Computed values

When Ag substituting for Au in Mg4AuZn3 (R-3m) (1 in 4) is calculated with r2SCAN, the near-Fermi-level density of states (DOS, window half-width ≈ 0.4 eV) is 0.283 states/eV per atom.